DFT results

1. Cu$_2$S$_4$SiSr in I$\bar{4}$2m, #121: hybrid DFT (HSE06) formation enthalpy -1.05 eV atom⁻¹
2. O$_2$PbS$_2$SrZn$_2$ in P3m1, #156: DFT (LDA) (remark: doubtful: it includes the strain energy of another functional's geometry) formation enthalpy -1.56 eV atom⁻¹
3. ordered Ti$_2$Si$_{0.5}$Sn$_{0.5}$ in C2/m, #12: hybrid DFT (HSE06) formation enthalpy -0.41 eV atom⁻¹
4. ordered Na$_{0.5}$Li$_{0.5}$S in P$\bar{6}$m2, #187: RPA@r²SCAN formation enthalpy -1.06 eV atom⁻¹
5. molybdenum diphosphide in C2/m, #12: AM05 (remark: doubtful: it includes the strain energy of another functional's geometry) formation enthalpy -0.61 eV atom⁻¹
6. AsCa$_2$ClMg$_2$Se$_2$ in Imm2, #44: vdW-DF3-opt1 formation enthalpy -1.57 eV atom⁻¹
7. stannite Ag$_2$GeS$_4$Zn: PET-OMat-S (machine-learned potential) formation enthalpy -0.37 eV atom⁻¹; vs experiment: Ag2GeS4Zn (phase not stated): formation enthalpy = -449.2 kJ/mol, or -0.582 eV/atom (298 K)
8. C$_6$HfSi$_2$Ti$_3$ in P3m1, #156: optB88-vdW formation enthalpy -0.24 eV atom⁻¹
9. BaCuGe$_3$ in I4mm, #107: TM formation enthalpy -0.43 eV atom⁻¹
10. Se$_4$Te$_4$VW$_3$ in Pmm2, #25: DFT-PBEsol (remark: doubtful: it includes the strain energy of another functional's geometry) formation enthalpy -0.37 eV atom⁻¹
11. ScPdAu4 in C2/m: hybrid DFT (HSE06) (remark: doubtful: it includes the strain energy of another functional's geometry) formation enthalpy -0.52 eV atom⁻¹
12. CuNiSn$_4$ in P4/mmm, #123: AM05 formation enthalpy -0.01 eV atom⁻¹
13. PdTi$_3$ in Cmcm, #63: hybrid DFT (HSE06) formation enthalpy -0.30 eV atom⁻¹
14. MoSi$_6$TiW in Fmm2, #42: PET-MAD-S 1.6 (machine-learned potential) formation enthalpy -0.39 eV atom⁻¹
15. KScMnCl6 in P312: DFT (LDA) (remark: doubtful: it includes the strain energy of another functional's geometry) formation enthalpy -1.97 eV atom⁻¹
16. AuBiO$_8$W$_2$ in P$\bar{1}$, #2: vdW-DF-C09 formation enthalpy -1.81 eV atom⁻¹
17. MgP$_2$ in Pna2$_1$, #33: DFT (LDA) formation enthalpy -0.37 eV atom⁻¹
18. strontium orthosilicate in I4/mmm, #139: DFT (r2SCAN) formation enthalpy -3.07 eV atom⁻¹; vs experiment: Sr2SiO4 (phase not stated): formation enthalpy = -2305 kJ/mol
19. Hg2GeSiAs4 in I-42m: BEEF-vdW formation enthalpy 0.17 eV atom⁻¹
20. AgGa$_2$PTe$_2$ in I$\bar{4}$m2, #119: SevenNet-0 (machine-learned potential) formation enthalpy -0.30 eV atom⁻¹
21. ZnZrF6 in R-3: DFT-PBEsol formation enthalpy -3.20 eV atom⁻¹
22. BaSrAl4O8 in P1: DFT (LDA) formation enthalpy -3.40 eV atom⁻¹
23. Al$_2$Ga$_2$S$_3$Se$_2$Te in P1, #1: DFT-PBEsol formation enthalpy -0.69 eV atom⁻¹
24. Al$_2$As$_3$In$_2$Sb in R3m, #160: r²SCAN+SOC (remark: doubtful: it includes the strain energy of another functional's geometry) formation enthalpy -0.40 eV atom⁻¹